First-principles data

We ran r2SCAN on Zr2NiSi (space group P21/m) and found that its calculated density is 6.395 g/cc, its average nearest-neighbor distance is 2.524 Å, its lattice parameter along the a axis is 5.372 Å, its b is 3.691 Å, its unit-cell edge length c is 7.541 Å and its lattice parameter β (conventional cell) is 110.8 °.